Relaxed structures from a DFT study of S on O's site next to a vacancy of Si in SiO2 (P3221)

They can include metastable forms and reference structures, such as a clean host or a free molecule. Learned potentials proposed many of the starting structures, and made any amorphous part.

A periodic cell (O95SSi47, charge +2), relaxed in HSE06:
143
Lattice="-12.4556 4.3147 0 -2.4911 -12.9442 0 7.4733 4.3147 10.9336" pbc="T T T"
Si -6.156 -10.685 0
Si -11.119 -2.094 0.028
Si -6.055 -2.129 0.02
Si -1.128 -2.102 0.083
O -2.227 -6.326 0.465
O -4.702 -10.461 0.647
O -7.191 -6.165 0.647
O -12.16 2.745 0.569
O -12.195 -6.066 0.691
O -4.558 -1.999 0.695
O -9.66 -1.855 0.67
O -7.237 2.48 0.811
O -9.75 1.7 1.006
O -2.215 -11.162 1.109
O -4.708 -6.881 1.12
O -9.691 -6.803 1.11
O -4.709 1.817 1.14
O -7.132 -2.457 1.178
O -12.183 -2.427 1.204
O -1.957 -2.689 1.527
Si -1.239 -6.541 1.715
Si -11.117 2.169 1.686
Si -3.637 -10.851 1.794
Si -6.142 -6.586 1.795
Si -11.115 -6.523 1.794
Si -8.592 -2.191 1.823
Si -6.116 2.058 1.891
Si -3.632 -2.275 1.968
O 0.517 -3.42 2.282
O -11.581 -7.863 2.542
O -6.629 -7.904 2.574
O -1.639 -7.792 2.627
O -1.377 -5.181 2.611
O -9.087 -3.507 2.632
O -6.519 0.685 2.635
O -1.64 0.765 2.564
Si -0.998 -3.652 2.732
O -4.034 -3.619 2.718
O -6.012 -5.363 2.845
O -3.505 -9.647 2.852
O -10.982 -5.326 2.89
O -8.525 -0.982 2.874
O -3.497 -1.011 2.921
O -10.916 3.241 2.851
O -5.998 3.235 2.98
Si -2.608 -8.58 3.649
Si -10.012 -4.313 3.64
Si -10.042 4.363 3.619
Si -7.581 -8.586 3.681
Si -5.128 -4.335 3.694
Si -7.575 0.043 3.671
Si -2.607 0.128 3.676
O -1.351 -3.041 4.145
O -8.55 -7.474 4.34
O -6.076 -3.191 4.305
O 1.414 1.118 4.285
O -8.506 1.183 4.314
O -3.598 -7.542 4.377
O -3.573 1.213 4.351
O -11 -3.199 4.49
O -1.685 -9.309 4.758
O -9.177 -4.984 4.83
O -1.713 -0.563 4.826
O -9.149 3.684 4.771
O -4.31 -5.061 4.866
O -6.791 -0.731 4.853
O -4.19 3.709 4.851
Si -1.297 -2.004 5.407
Si 1.257 2.238 5.431
Si -8.684 -6.38 5.505
Si -3.789 -6.434 5.522
Si -6.263 -2.109 5.485
Si -8.67 2.308 5.458
Si -3.711 2.326 5.523
S 1.367 -7.513 6.035
O 0.173 -1.942 6.04
O 0.115 -6.659 6.234
O -7.275 -6.093 6.218
O -2.374 -6.136 6.243
O 2.679 2.504 6.161
O -7.271 2.564 6.209
O -2.293 2.579 6.243
O -4.882 -1.842 6.254
O 2.487 -6.515 6.418
O -7.365 -2.72 6.514
O -2.347 -2.52 6.503
O 2.686 -2.513 6.523
O 0.182 1.737 6.516
O -4.826 -6.95 6.635
O -4.786 1.814 6.612
O -7.28 6.11 6.603
Si 1.249 -2.28 7.202
Si -6.229 -6.598 7.339
Si -1.242 -6.578 7.264
Si -3.73 -2.284 7.297
Si -6.219 2.043 7.312
Si 3.734 2.014 7.282
Si -1.192 2.052 7.298
Si -8.64 -2.519 7.44
O -1.494 -8.001 7.953
O -4.135 -3.675 7.998
O 0.827 -3.632 7.963
O 3.261 0.648 7.971
O -6.731 0.655 7.954
O -1.723 0.714 8.01
O -4.309 5.025 8.051
O 3.423 -8.165 8.248
O 1.323 -1.083 8.285
O 3.933 -5.555 8.369
O -0.961 -5.467 8.362
O -6.032 -5.446 8.447
O -3.553 -1.132 8.407
O -0.905 3.179 8.42
O 3.844 3.167 8.418
O -6.093 3.151 8.486
Si -5.053 -4.363 9.128
Si -0.08 -4.323 9.093
Si -7.626 -0.084 9.068
Si 2.319 -0.081 9.059
Si -2.622 -0.028 9.122
Si 0.066 4.253 9.109
Si 2.274 -8.756 9.241
Si -5.136 4.238 9.175
O 3.779 -3.39 9.745
O 1.394 -7.542 9.806
O -1.064 -3.263 9.795
O -5.976 -3.25 9.837
O -0.842 5.381 9.808
O -3.579 1.017 9.894
O 1.445 1.006 9.867
O -6.063 5.289 10.021
O 3.264 -0.845 10.116
O -4.096 -5.072 10.215
O 0.849 -5.013 10.212
O -6.663 -0.738 10.181
O -1.632 -0.722 10.189
O -4.111 3.571 10.215
O 1.035 3.566 10.21
O 5.455 3.416 10.489
Si 3.748 -2.202 10.829
Si -6.136 -2.068 10.92
Si -1.158 -2.084 10.897
Si -1.11 6.514 10.922

A periodic cell (O95SSi47), relaxed in HSE06:
143
Lattice="-12.4556 4.3147 0 -2.4911 -12.9442 0 7.4733 4.3147 10.9336" pbc="T T T"
Si -8.779 -6.442 0.039
Si -3.745 -6.383 0.008
Si -6.147 -2.041 0.017
O -4.802 -10.337 0.502
S -13.686 -7.556 0.62
O -9.632 -1.796 0.684
O -4.724 -1.72 0.685
O -7.189 2.539 0.682
O -2.332 -6.225 0.762
O -12.211 2.471 0.786
O -7.438 -6.315 0.905
O -10.025 -6.839 0.981
O -2.269 -2.611 0.974
O -4.859 -6.879 1.058
O -12.67 -6.413 1.104
O -12.197 -2.294 1.052
O -9.678 1.836 1.083
O -4.733 1.77 1.121
Si -3.338 -10.49 1.164
O -7.171 -2.545 1.163
Si -1.136 -6.398 1.823
Si -8.612 -2.271 1.83
Si -3.576 -2.084 1.759
Si -6.139 2.096 1.826
Si -6.191 -6.566 1.895
Si -11.066 2.059 1.859
Si -11.257 -6.657 1.97
O -1.285 1.084 2.224
O -3.077 -9.484 2.396
O -9.151 -3.616 2.54
O -3.188 -0.762 2.581
O -11.457 0.691 2.595
O -6.677 0.789 2.594
O -4.107 -3.279 2.697
O -11.433 -7.999 2.821
O -6.487 -7.846 2.831
O -1.316 -7.657 2.794
O -5.96 -5.224 2.759
O -1.105 -5.103 2.776
O -11.091 -5.356 2.888
O -8.506 -1.093 2.919
O -5.967 3.318 2.858
O 1.586 -1.141 3.012
Si -2.244 0.339 3.316
Si -2.403 -8.581 3.521
Si -10.128 -4.287 3.633
Si -5.024 -4.228 3.614
Si -0.094 -4.2 3.634
Si -7.57 -8.621 3.745
Si -7.585 -0.007 3.661
Si -9.943 4.193 3.847
O -3.287 1.278 4.171
O -3.53 -7.677 4.258
O -11.045 -3.178 4.341
O -0.952 -3.025 4.309
O -8.559 -7.519 4.377
O -5.999 -3.315 4.509
O -1.422 -0.468 4.488
O -8.547 0.998 4.46
O 1.53 0.959 4.51
O -1.636 -9.453 4.634
O -4.049 -5.096 4.558
O -6.62 -0.754 4.704
O -9.242 -5.024 4.755
O 0.684 -5.022 4.778
O -4.358 3.519 4.937
O -9.024 3.487 4.966
Si -3.671 -6.463 5.314
Si -1.151 -1.809 5.348
Si -8.712 -6.358 5.48
Si 1.248 -6.356 5.473
Si -6.205 -2.076 5.512
Si -3.728 2.132 5.48
Si 1.307 2.215 5.49
Si -8.676 2.065 5.661
O -2.265 -6.244 6.063
O -7.299 -6.021 6.177
O -9.787 -1.758 6.174
O 0.19 -1.604 6.226
O 2.692 2.542 6.248
O -4.845 -1.698 6.269
O -2.389 2.478 6.309
O -4.799 -6.807 6.414
O -2.332 -2.243 6.381
O -4.799 1.447 6.523
O -7.324 2.098 6.525
O 0.221 -6.845 6.617
O 2.566 -2.65 6.628
O -7.316 -2.503 6.592
O 0.175 1.849 6.567
O -7.27 6.076 6.589
Si -1.243 -6.621 7.245
Si -6.167 -6.523 7.207
Si -8.733 -2.232 7.301
Si 1.184 -2.235 7.331
Si -3.674 -2.135 7.266
Si 3.774 2.008 7.319
Si -1.221 2.064 7.328
Si -6.089 1.723 7.507
O -4.142 5.048 7.894
O -1.671 -7.988 7.979
O 3.245 -7.93 7.982
O 0.576 -3.583 7.958
O -4.137 -3.509 8.006
O 3.282 0.626 7.985
O -1.585 0.68 8.063
O -5.947 -5.377 8.339
O -1.252 -5.414 8.319
O 3.866 -5.394 8.405
O -3.486 -1.069 8.449
O -5.798 3.046 8.406
O -1.085 3.221 8.439
O 1.421 -1.147 8.501
O -6.477 0.475 8.507
O 3.96 3.11 8.472
Si -4.964 4.27 9.037
Si 2.398 -8.695 9.121
Si -0.292 -4.356 9.066
Si -5.021 -4.299 9.089
Si -0.118 4.307 9.118
Si -2.539 0.008 9.167
Si 2.364 -0.014 9.15
Si 4.715 -4.455 9.413
O 3.828 -3.137 9.747
O 1.447 1.13 9.818
O -5.918 5.335 9.789
O -1.03 5.454 9.782
O 1.407 -7.668 9.855
O -1.189 -3.281 9.859
O -3.493 1.099 9.864
O -6.019 -3.247 9.957
O 0.657 -5.137 10.097
O -3.919 3.69 10.118
O -4.087 -4.979 10.197
O 5.931 3.57 10.164
O -1.613 -0.709 10.276
O 3.297 -0.648 10.304
O 0.784 3.627 10.264
O 4.947 -5.272 10.802
Si 1.244 -6.425 10.863
Si 6.352 2.184 10.893
Si -3.582 2.33 10.902
Si -1.131 6.592 10.909

A periodic cell (O95SSi47, charge -2), relaxed in HSE06:
143
Lattice="-12.4556 4.3147 0 -2.4911 -12.9442 0 7.4733 4.3147 10.9336" pbc="T T T"
O -2.5 -9.423 0.027
Si -1.108 -2.11 0.016
Si -6.164 -2.042 0.015
Si -8.797 -6.457 0.095
O -4.705 -10.454 0.466
O -7.221 2.617 0.635
O -9.651 -1.847 0.686
O -4.747 -1.726 0.701
O -2.352 -6.191 0.798
O -12.243 2.468 0.9
O -4.878 -6.861 1.027
O -7.446 -6.297 0.95
O -2.29 -2.612 0.991
O -12.217 -2.344 1.016
O -10.021 -6.788 1.068
O -12.647 -6.466 1.057
O -7.184 -2.585 1.145
O -4.747 1.803 1.08
O -9.682 1.874 1.058
Si -3.283 -10.418 1.274
S -1.56 -11.653 1.531
Si -1.139 -6.469 1.82
Si -8.615 -2.297 1.829
Si -3.606 -2.124 1.78
Si -6.172 2.13 1.757
Si -6.19 -6.602 1.908
Si -11.039 2.043 1.89
Si -11.331 -6.625 1.983
O -1.477 1.119 2.394
O -3.424 -9.317 2.48
O -6.724 0.814 2.512
O -9.146 -3.632 2.552
O -4.133 -3.38 2.643
O -11.41 0.622 2.566
O -1.324 -7.78 2.716
O -3.276 -0.853 2.691
O -6.476 -7.912 2.807
O -5.957 -5.31 2.84
O -1.043 -5.213 2.829
O -5.987 3.308 2.84
O -11.437 -7.943 2.915
O -11.115 -5.331 2.94
O -8.472 -1.115 2.911
O -10.791 3.062 3.118
Si -2.354 0.29 3.418
Si -2.457 -8.601 3.514
Si -5.037 -4.258 3.64
Si -0.042 -4.24 3.625
Si -7.538 -0.015 3.628
Si -7.575 -8.652 3.733
Si -10.122 -4.293 3.658
Si -9.917 4.172 3.897
O -0.899 -3.033 4.242
O -3.389 -7.573 4.327
O -3.44 1.144 4.314
O -8.539 -7.527 4.359
O -10.973 -3.145 4.393
O -1.688 -9.573 4.55
O -6.023 -3.302 4.466
O -1.463 -0.502 4.545
O -8.5 0.937 4.492
O -4.063 -5.05 4.646
O -6.493 -0.735 4.614
O 1.553 0.82 4.722
O -9.21 -5.031 4.758
O 0.721 -5.007 4.82
O -4.393 3.48 4.937
O -8.934 3.445 4.969
Si -1.149 -1.864 5.332
Si -3.666 -6.417 5.395
Si -8.703 -6.377 5.472
Si 1.255 -6.346 5.537
Si -6.185 -2.062 5.484
Si 1.283 2.186 5.514
Si -3.774 2.116 5.55
Si -8.658 2.022 5.675
O -7.307 -6.066 6.193
O -2.326 -6.132 6.231
O 0.181 -1.647 6.226
O -4.847 -6.942 6.343
O 2.597 -6.029 6.347
O -2.324 -2.344 6.315
O -4.837 -1.776 6.286
O -2.403 2.488 6.319
O 2.66 2.604 6.261
O -7.4 -2.418 6.454
O -7.306 6.064 6.543
O 0.151 -6.881 6.584
O 2.551 -2.678 6.61
O 0.158 1.906 6.628
O -7.339 2.036 6.587
O -4.805 1.493 6.655
Si -6.163 -6.604 7.21
Si -3.651 -2.303 7.246
Si -1.255 -6.624 7.317
Si 1.183 -2.249 7.33
Si 3.761 2.039 7.299
Si -8.696 -2.22 7.37
Si -1.254 2.078 7.363
Si -6.119 1.721 7.604
O -3.927 -3.767 7.834
O -4.203 4.951 7.846
O -1.701 -8.019 7.992
O 3.289 -7.949 7.994
O 0.563 -3.569 8.003
O 3.27 0.655 7.969
O -1.61 0.677 8.068
O -5.838 -5.548 8.337
O -3.409 -1.201 8.407
O -1.147 -5.492 8.453
O 3.928 -5.414 8.496
O 1.436 -1.137 8.477
O -5.911 3.062 8.498
O 3.991 3.122 8.458
O -1.143 3.23 8.489
O -6.43 0.467 8.592
Si -5.107 -4.19 8.953
Si 2.427 -8.687 9.133
Si -0.237 -4.365 9.148
Si -2.547 -0.08 9.142
Si 2.371 -0.003 9.135
Si -4.981 4.253 9.063
Si -0.168 4.329 9.148
O -6.068 -3.029 9.233
Si 4.775 -4.472 9.506
O 3.863 -3.115 9.727
O 1.395 -7.66 9.822
O 1.45 1.142 9.805
O -1.04 5.517 9.775
O -3.501 1.007 9.86
O -5.855 5.35 9.856
O -1.162 -3.334 9.96
O 0.791 -5.084 10.145
O -3.905 3.615 10.082
O -4.202 -4.874 10.184
O 5.901 3.557 10.205
O -1.59 -0.751 10.258
O 3.304 -0.639 10.287
O 0.737 3.627 10.289
Si 1.314 -6.431 10.87
Si 3.734 -2.066 10.928
Si -3.588 2.256 10.876
Si -1.192 6.723 10.85

A periodic cell (O95SSi47, charge +2), relaxed in DD-r2SCAN (41.7% exact exchange):
143
Lattice="-12.2604 4.2471 0 -2.4521 -12.7414 0 7.3562 4.2471 10.7833" pbc="T T T"
Si -5.971 -2.054 0.008
Si -10.953 -2.017 0.029
Si -1.124 -2.037 0.085
O -2.156 -6.204 0.429
O -4.584 -10.284 0.602
O -11.955 -5.967 0.628
O -7.035 -6.044 0.596
O -9.489 -1.784 0.626
O -11.954 2.686 0.562
O -4.477 -1.948 0.652
O -7.074 2.461 0.742
O -9.556 1.692 1.037
O -2.134 -10.962 1.139
O -4.594 -6.752 1.141
O -9.491 -6.691 1.13
O -4.588 1.792 1.149
O -11.963 -2.39 1.224
O -7.008 -2.414 1.175
O -1.931 -2.651 1.507
Si -1.217 -6.455 1.694
Si -10.937 2.114 1.686
Si -3.573 -10.694 1.776
Si -6.042 -6.491 1.768
Si -10.933 -6.446 1.759
Si -8.468 -2.164 1.791
Si -6.01 2.011 1.849
Si -3.59 -2.251 1.929
O 0.504 -3.408 2.246
O -11.433 -7.791 2.445
O -6.558 -7.817 2.486
O -9.003 -3.486 2.534
O -6.45 0.636 2.538
O -1.637 0.712 2.489
O -1.647 -7.718 2.55
O -1.387 -5.127 2.608
O -4.01 -3.596 2.638
Si -0.997 -3.612 2.704
O -3.497 -9.534 2.87
O -10.85 -5.296 2.89
O -5.97 -5.311 2.852
O 1.468 -1.085 2.866
O -8.421 -1.008 2.884
O -3.478 -1.026 2.913
O -5.931 3.144 2.971
Si -7.49 -8.45 3.621
Si -2.612 -8.435 3.608
Si -9.893 -4.25 3.583
Si -5.097 -4.248 3.643
Si -7.484 0.057 3.613
Si -2.594 0.127 3.622
Si -9.919 4.308 3.565
O -1.343 -2.97 4.09
O -8.445 -7.325 4.245
O -6.02 -3.075 4.201
O -8.396 1.226 4.201
O 1.373 1.169 4.182
O -3.579 -7.355 4.276
O -3.542 1.233 4.257
O -10.864 -3.147 4.426
O -1.702 -9.105 4.748
O -9.031 3.687 4.738
O -9.038 -4.865 4.774
O -4.297 -4.919 4.845
O -6.702 -0.649 4.822
O -1.711 -0.525 4.786
O -4.141 3.695 4.805
Si -1.258 -1.949 5.346
Si -8.536 -6.255 5.42
Si -3.738 -6.287 5.447
Si -6.148 -2.025 5.404
Si 1.246 2.241 5.36
Si -8.521 2.311 5.372
Si -3.639 2.319 5.441
O 0.22 -1.881 5.927
S 1.352 -7.38 5.955
O 2.677 2.488 6.044
O -7.117 -5.99 6.09
O -2.315 -5.997 6.117
O -4.741 -1.79 6.107
O -7.106 2.536 6.073
O -2.206 2.548 6.108
O 0.143 -6.51 6.192
O 2.494 -6.423 6.292
O -7.187 -2.646 6.469
O -2.252 -2.473 6.472
O 2.693 -2.462 6.462
O 0.229 1.707 6.467
O -7.125 6.031 6.542
O -4.712 -6.834 6.584
O -4.663 1.799 6.557
Si 1.248 -2.256 7.103
Si -6.13 -6.509 7.239
Si -1.232 -6.459 7.161
Si -3.661 -2.255 7.198
Si -6.11 2.001 7.204
Si -1.164 2.006 7.195
Si 3.686 1.977 7.181
Si -8.485 -2.486 7.347
O -1.509 -7.887 7.802
O -4.116 -3.64 7.849
O 0.792 -3.613 7.807
O -6.645 0.618 7.806
O 3.188 0.61 7.817
O -1.727 0.673 7.86
O -4.275 4.911 7.899
O 3.362 -8.067 8.111
O 1.287 -1.105 8.218
O 3.841 -5.484 8.301
O -0.989 -5.395 8.298
O -3.534 -1.139 8.334
O -0.925 3.108 8.335
O 3.763 3.087 8.345
O -5.979 -5.391 8.371
O -6.038 3.077 8.394
Si -7.536 -0.059 8.945
Si 2.258 -0.06 8.935
Si -5.022 -4.277 9.002
Si -0.106 -4.235 8.967
Si -2.619 -0.009 8.998
Si -5.108 4.19 9.045
Si 0.024 4.212 8.975
Si 2.219 -8.605 9.119
O 1.358 -7.366 9.622
O 3.693 -3.265 9.573
O -1.068 -3.142 9.616
O -0.878 5.358 9.624
O -5.938 -3.142 9.656
O -3.559 1.071 9.715
O 1.388 1.058 9.675
O -6.026 5.272 9.828
O 3.192 -0.756 10.031
O -4.075 -4.928 10.116
O 0.813 -4.875 10.107
O -6.589 -0.66 10.084
O -1.645 -0.645 10.097
O -4.108 3.581 10.127
O 0.981 3.579 10.1
O 5.359 3.432 10.393
Si 3.697 -2.119 10.685
Si -1.13 -2.007 10.745
Si 1.311 -6.233 10.775
Si -6.036 -1.994 10.767
Si -1.092 6.456 10.767

A periodic cell (O95SSi47), relaxed in DD-r2SCAN (41.7% exact exchange):
143
Lattice="-12.2604 4.2471 0 -2.4521 -12.7414 0 7.3562 4.2471 10.7833" pbc="T T T"
Si -8.622 -6.315 0.029
Si -3.637 -6.268 0.009
Si -6.021 -2.001 0.015
O -4.686 -10.235 0.423
S -13.482 -7.451 0.632
O -9.397 -1.752 0.629
O -4.583 -1.702 0.628
O -7.024 2.459 0.645
O -2.204 -6.115 0.697
O -11.969 2.429 0.721
O -7.241 -6.219 0.811
O -9.804 -6.717 1.025
O -2.171 -2.612 1.002
O -4.693 -6.762 1.1
O -12.444 -6.344 1.079
O -11.91 -2.236 1.1
O -9.48 1.78 1.107
Si -3.268 -10.361 1.151
O -6.994 -2.509 1.189
O -4.609 1.715 1.164
Si -3.498 -2.102 1.736
Si -1.073 -6.333 1.802
Si -8.451 -2.27 1.806
Si -10.885 1.989 1.827
Si -6.033 2 1.817
Si -6.068 -6.512 1.859
Si -11.063 -6.59 1.965
O -1.273 1.011 2.17
O -3.081 -9.392 2.411
O -9.036 -3.616 2.445
O -11.328 0.625 2.51
O -6.587 0.68 2.524
O -4.08 -3.309 2.599
O -3.141 -0.82 2.606
O -6.417 -7.824 2.704
O -1.277 -7.635 2.679
O -11.254 -7.954 2.752
O -5.906 -5.232 2.805
O -1.114 -5.11 2.829
O -10.94 -5.33 2.924
O -8.397 -1.151 2.944
O -5.924 3.178 2.889
O 1.533 -1.185 3.008
Si -2.219 0.317 3.28
Si -2.389 -8.447 3.468
Si -9.983 -4.225 3.587
Si -4.997 -4.169 3.577
Si -0.113 -4.147 3.603
Si -7.508 -0.021 3.629
Si -7.478 -8.514 3.686
Si -9.817 4.111 3.796
O -3.474 -7.46 4.127
O -3.26 1.279 4.082
O -0.961 -2.954 4.227
O -8.427 -7.364 4.262
O -10.876 -3.087 4.252
O -8.454 1.047 4.337
O -5.975 -3.192 4.374
O 1.478 0.998 4.361
O -1.405 -0.424 4.483
O -1.667 -9.253 4.643
O -4.036 -4.937 4.599
O -9.088 -4.901 4.726
O 0.692 -4.892 4.766
O -6.59 -0.682 4.752
O -4.297 3.493 4.902
O -8.941 3.469 4.97
Si -3.583 -6.32 5.248
Si -1.108 -1.772 5.295
Si -8.539 -6.242 5.395
Si 1.265 -6.234 5.408
Si -3.642 2.116 5.402
Si 1.302 2.194 5.406
Si -6.109 -2.027 5.454
Si -8.533 2.042 5.589
O -2.155 -6.135 5.937
O -7.107 -5.943 6.039
O -9.56 -1.74 6.064
O -4.707 -1.694 6.123
O 0.26 -1.606 6.111
O 2.717 2.478 6.097
O -2.274 2.448 6.164
O -4.639 -6.729 6.379
O -2.231 -2.216 6.368
O -7.155 2.05 6.386
O -4.657 1.42 6.47
O 0.247 1.784 6.527
O -7.087 5.972 6.525
O 0.28 -6.739 6.567
O 2.585 -2.657 6.597
O -7.132 -2.501 6.584
Si -6.032 -6.462 7.104
Si -1.197 -6.549 7.145
Si -8.571 -2.236 7.223
Si 1.19 -2.25 7.245
Si -3.604 -2.125 7.18
Si 3.742 1.935 7.201
Si -1.172 1.992 7.218
Si -5.968 1.669 7.404
O -4.079 4.909 7.737
O -1.666 -7.92 7.819
O 0.553 -3.587 7.832
O 3.216 0.563 7.831
O 3.165 -7.858 7.854
O -4.103 -3.489 7.883
O -1.594 0.608 7.886
O -5.867 -5.353 8.264
O -1.251 -5.393 8.253
O 3.792 -5.366 8.348
O -5.721 2.964 8.332
O 1.385 -1.183 8.426
O -3.479 -1.082 8.378
O -6.369 0.42 8.37
O 3.87 3.004 8.376
O -1.076 3.101 8.365
Si -4.903 4.207 8.907
Si 2.306 -8.571 8.999
Si -4.964 -4.253 8.98
Si -0.321 -4.3 8.958
Si -2.528 0.013 9.033
Si 2.318 -0.029 9.02
Si -0.128 4.218 8.988
Si 4.651 -4.403 9.302
O 3.781 -3.082 9.605
O -5.849 5.305 9.588
O -1.03 5.378 9.611
O 1.301 -7.526 9.661
O -1.215 -3.19 9.677
O -3.441 1.148 9.683
O 1.414 1.127 9.655
O -5.962 -3.219 9.837
O 0.603 -5.019 10.038
O -3.876 3.697 10.023
O -4.028 -4.887 10.097
O 5.775 3.549 10.083
O 0.774 3.595 10.149
O -1.608 -0.651 10.161
O 3.254 -0.617 10.179
Si 1.214 -6.33 10.718
O 4.908 -5.164 10.699
Si 6.261 2.163 10.736
Si -3.482 2.338 10.753
Si -1.094 6.479 10.761

A periodic cell (O95SSi47, charge -2), relaxed in DD-r2SCAN (41.7% exact exchange):
143
Lattice="-12.2604 4.2471 0 -2.4521 -12.7414 0 7.3562 4.2471 10.7833" pbc="T T T"
Si -6.045 -1.992 0.004
Si -1.074 -2.049 0
O -2.44 -9.264 0.063
Si -8.64 -6.322 0.076
O -4.614 -10.306 0.408
O -9.424 -1.804 0.63
O -4.618 -1.688 0.642
O -7.069 2.591 0.587
O -2.225 -6.081 0.727
O -7.245 -6.195 0.837
O -11.999 2.418 0.845
O -12.409 -6.398 1.014
O -2.2 -2.596 0.995
O -4.711 -6.757 1.055
O -9.79 -6.672 1.111
O -11.935 -2.306 1.07
O -9.476 1.837 1.088
O -4.646 1.758 1.096
O -7.012 -2.539 1.163
Si -3.23 -10.297 1.254
S -1.501 -11.515 1.456
Si -3.531 -2.131 1.739
Si -6.081 2.06 1.728
Si -1.083 -6.394 1.799
Si -8.457 -2.292 1.802
Si -6.064 -6.541 1.856
Si -10.85 1.984 1.873
Si -11.128 -6.555 1.967
O -1.462 1.041 2.298
O -6.662 0.731 2.405
O -3.399 -9.243 2.482
O -9.03 -3.629 2.458
O -4.091 -3.405 2.524
O -11.252 0.567 2.508
O -1.314 -7.723 2.628
O -6.415 -7.868 2.679
O -3.231 -0.904 2.7
O -11.25 -7.885 2.852
O -5.89 -5.305 2.855
O -1.045 -5.189 2.853
O -8.363 -1.166 2.93
O -5.943 3.177 2.863
O -10.97 -5.294 2.956
O 1.618 -1.279 3.12
Si -2.33 0.274 3.36
Si -2.455 -8.461 3.464
Si -9.981 -4.227 3.605
Si -4.993 -4.197 3.572
Si -0.06 -4.18 3.592
Si -7.455 -0.019 3.573
Si -7.485 -8.534 3.669
Si -9.78 4.097 3.857
O -8.415 -7.371 4.245
O -3.375 -7.366 4.181
O -0.91 -2.956 4.151
O -3.404 1.167 4.199
O -5.97 -3.178 4.3
O -10.813 -3.053 4.293
O -8.402 0.979 4.374
O -1.452 -0.452 4.524
O -1.715 -9.357 4.568
O -4.04 -4.894 4.648
O -6.422 -0.654 4.608
O 1.506 0.859 4.609
O -9.066 -4.909 4.723
O 0.702 -4.884 4.809
O -4.328 3.466 4.895
O -8.829 3.426 4.973
Si -3.574 -6.268 5.311
Si -1.101 -1.816 5.266
Si -8.531 -6.257 5.385
Si -6.071 -2.009 5.388
Si 1.268 -6.225 5.468
Si -3.682 2.108 5.458
Si 1.285 2.184 5.453
Si -8.503 1.995 5.607
O -7.108 -5.987 6.043
O -2.188 -6.03 6.058
O -4.69 -1.773 6.122
O 0.262 -1.629 6.089
O 2.691 2.569 6.131
O -9.625 -1.688 6.214
O -2.283 2.459 6.156
O -4.665 -6.816 6.332
O -2.207 -2.311 6.304
O -7.212 -2.417 6.4
O -7.156 1.974 6.451
O -7.117 5.969 6.488
O 0.227 -6.782 6.55
O 2.574 -2.677 6.582
O -4.648 1.471 6.591
O 0.236 1.875 6.615
Si -6.026 -6.513 7.112
Si -1.208 -6.545 7.203
Si -3.574 -2.283 7.15
Si 1.187 -2.251 7.231
Si 3.736 1.981 7.194
Si -8.52 -2.218 7.271
Si -1.21 2.03 7.255
Si -5.977 1.668 7.5
O -3.894 -3.729 7.726
O -4.11 4.839 7.707
O -1.715 -7.927 7.827
O 3.203 0.604 7.813
O 3.22 -7.865 7.853
O 0.526 -3.56 7.851
O -1.611 0.628 7.898
O -5.797 -5.466 8.259
O -3.4 -1.198 8.321
O -1.163 -5.45 8.363
O 3.869 -5.371 8.408
O 1.393 -1.162 8.392
O -5.809 2.993 8.403
O 3.917 3.023 8.382
O -1.164 3.146 8.404
O -6.296 0.416 8.462
Si -5.067 -4.112 8.843
Si -4.909 4.205 8.929
Si 2.356 -8.547 9.009
Si -0.278 -4.296 9.016
Si -2.541 -0.059 9.003
Si 2.323 -0.014 9
Si -0.193 4.261 9.011
O -6.016 -2.945 9.08
Si 4.726 -4.428 9.383
O 1.32 -7.498 9.628
O 3.832 -3.068 9.574
O 1.419 1.14 9.643
O -5.786 5.338 9.637
O -1.044 5.464 9.608
O -3.462 1.07 9.67
O -1.198 -3.229 9.759
O -3.872 3.634 10.007
O 0.727 -4.959 10.056
O -4.179 -4.764 10.083
O -1.602 -0.681 10.144
O 3.259 -0.616 10.148
O 5.772 3.56 10.12
O 0.717 3.598 10.154
Si 1.28 -6.315 10.712
Si -3.499 2.266 10.732
Si -1.168 6.638 10.702
Si 3.727 -2.026 10.767
